Task: estimate the r²SCAN result for Ra3Bi2O6 (I4/mmm).
Answer: bulk modulus 73 GPa

Task: estimate the r²SCAN+rVV10 result for orthorhombic ScSbTe3 (Pnma).
Answer: bulk modulus 28 GPa